DFT results

CoPtGeSi (Pmc21), Fe substituting for Co, 1 in 8 by rev-vdW-DF2 => DOS near EF (about ±0.4 eV) 0.320 states/eV per atom
Ag₂ZnGeTe₄ (No. 82) by B1WC => calculated ε(lowest unoccupied) − ε(highest occupied) 0.806 eV
Co₂AuSi₄ (No. 166), Li_Au defect, substituted fraction x = 1/4 by r2SCAN => DOS near EF (about ±0.4 eV) 0.369 states/eV per atom
Hf2As (P-62m) by PBEsol => DOS near EF (about ±0.2 eV) 0.779 states/eV per atom
BeAg2SnS4 (I-4) by PET-MAD-S 1.6 (machine-learned potential) (remark: without LO-TO splitting) => top zone-centre optical mode 520 1/cm
Pd₂Te₃ (No. 167), (10-11) surface, 11.5 Å thick by HISS => calculated Eg 0.00 eV
CaZnOS (No. 186), (11-20) surface, 9.3 Å thick by r2SCAN => surface energy 0.83 J m-2
ScSb₃Se₄Te₂ (No. 6) by r2SCAN+D3(BJ) => harmonic average of the effective mass of holes over crystal directions 0.212 m_e